With v2-sregTM, we obtain for an atomically thin sheet of Zr3NbS8 (R-3m, no. 166) (1L nanosheet) a work function φ of 5.5 eV. Calculations on the (110) surface of RbAgC2 (P4/mmm) (9.5 Å film) with HISS yield an electron affinity χ of 2.0 eV.